Simulation summary

Q: What does r²SCAN give for tetragonal V4Zn5 (I4/mmm, No. 139)?
A: The computed bandgap energy is 0.00 eV.

Q: What does HSE give for LiPaZrS4 (Imma)?
A: The computed bandgap energy is 0.00 eV.

Task: estimate the HSE result for tetragonal Y4Se7 (P-42m, No. 111).
Answer: computed bandgap energy 0.00 eV

Task: estimate the HSE result for tetragonal PbFePa2O8 (I-4, No. 82).
Answer: computed bandgap energy 0.00 eV

Task: estimate the r2SCAN+U result for rhombohedral Fr2NiMnF6 (R3m, No. 160).
Answer: computed bandgap energy 3.96 eV

Task: estimate the HSE result for monoclinic Rb3NpPu2S6 (C2/m, No. 12).
Answer: computed bandgap energy 1.69 eV

Q: What does r²SCAN give for tetragonal BaGa3Al4 (P4/mmm, No. 123)?
A: The computed bandgap energy is 0.00 eV.

Q: What does HSE give for triclinic Sc4Ti3O12 (P1, No. 1)?
A: The computed bandgap energy is 4.56 eV.

Task: estimate the HSE result for monoclinic La2MgCrO6 (C2/m, No. 12).
Answer: computed bandgap energy 2.35 eV

Q: What does HSE give for monoclinic C10H8Br2Fe (P2_1, No. 4)?
A: The computed bandgap energy is 4.81 eV.

Q: What does HSE give for orthorhombic ordered Cs0.5Rb0.5PbBi (Imm2, No. 44)?
A: The computed bandgap energy is 0.50 eV.

Q: What does HSE give for cubic TiRuRhIn (F-43m, No. 216)?
A: The computed bandgap energy is 0.00 eV.

Q: What does HSE give for rhombohedral Cs2AcIO6 (R-3m, No. 166)?
A: The computed bandgap energy is 4.06 eV.

Task: estimate the HSE result for monoclinic Ca2Pt6Si (C2/m, No. 12).
Answer: computed bandgap energy 0.00 eV

Q: What does r2SCAN+rVV10 give for Y4SiAsTe2 (P2/m)?
A: The computed bandgap energy is 0.00 eV.

Task: estimate the HSE result for Cs3K(NO3)2 (P-3m1).
Answer: computed bandgap energy 2.99 eV

Q: What does HSE give for DySb (Pm-3m) (remark: 4f levels left out)?
A: The computed bandgap energy is 0.00 eV.

Q: What does r²SCAN give for LaPt2Zn (R-3m)?
A: The computed bandgap energy is 0.00 eV.

Task: estimate the HSE result for orthorhombic CaNpZr2O8 (Cmmm, No. 65).
Answer: computed bandgap energy 3.59 eV

Task: estimate the HSE result for monoclinic LuBr2Cl (C2/m, No. 12).
Answer: computed bandgap energy 5.22 eV

Task: estimate the HSE result for rhombohedral Cd2ZrSnO6 (R3, No. 146).
Answer: computed bandgap energy 3.70 eV

Q: What does r²SCAN give for Ca4Mg2Zn3 (C2/m)?
A: The computed bandgap energy is 0.00 eV.

Q: What does r²SCAN give for monoclinic Zn2InTeO6 (C2/c, No. 15)?
A: The computed bandgap energy is 0.23 eV.

Q: What does r²SCAN give for tetragonal Ga6Al (P4/nbm, No. 125)?
A: The computed bandgap energy is 0.00 eV.

Task: estimate the HSE result for orthorhombic AlCm3S6 (Cmc2_1, No. 36).
Answer: computed bandgap energy 3.08 eV

Q: What does HSE give for Sr2Pb2EuCu3O8 (P4/mmm)?
A: The computed bandgap energy is 1.96 eV.

Q: What does HSE give for orthorhombic FeCo4Pt3 (Immm, No. 71)?
A: The computed bandgap energy is 0.00 eV.

Task: estimate the HSE result for tetragonal TlLaCu2F8 (I422, No. 97).
Answer: computed bandgap energy 3.99 eV

Q: What does HSE give for tetragonal Rb2WOCl5 (I4mm, No. 107)?
A: The computed bandgap energy is 2.72 eV.

Q: What does r2SCAN+rVV10 give for rhombohedral Rb4Np3SbTe8 (R-3m, No. 166)?
A: The computed bandgap energy is 0.94 eV.

Task: estimate the r²SCAN result for monoclinic SrAgRu2O8 (C2/m, No. 12).
Answer: computed bandgap energy 0.00 eV

Q: What does HSE give for orthorhombic RbCeF4 (Pnma, No. 62)?
A: The computed bandgap energy is 4.74 eV.